crystal, symmetry, case, functional, result
ZrPt3S3Se5, "Pm, No. 6", "Cl_{S} (next to 2 Pt and 1 Zr), substitution level 1/6", rev-vdW-DF2, substitutional energy 0.05 eV
BaTiAs2O8, C2/m, "neutral As vacancy, 36-atom cell", DFT-r2SCAN, total spin moment m_s of the cell 1 μB; largest atomic spin magnetic moment 0.307 μB
BaPd4B(001), "Pnma, No. 62", slab thickness = 6.0 Å, DFT-r2SCAN, mean NN distance 2.283 angstrom; slab thickness between the outermost nuclei 5.316 angstrom; smallest interatomic separation 2.046 angstrom
φ-AgIn2, -, -, DFT (LDA), DOS within ~0.4 eV of E_F 0.405 states/eV per atom
Na2ZrF6, P-31m, "neutral Na vacancy, 27-atom cell", DFT-r2SCAN, average outward movement of the atoms coordinating the defect site 0.131 angstrom; maximum host-atom displacement Δr_max 0.372 angstrom
HfGeTe, -, "(100) film, about 10 Å thick, with Pb for the outermost Ge", HSEsol+SOC, WF 4.31 eV
TaPdNiTe3, -, "neutral Ta vacancy in a sheet, 36-atom cell", AM05, WF 4.42 eV
InGa6P7, "R3m, No. 160", "V_{Ga}^0 (site 6 of 6), 42-atom supercell, referenced to the pure elements", MACE-MPA-0+D3(BJ) (machine-learned potential), E_f 3.08 eV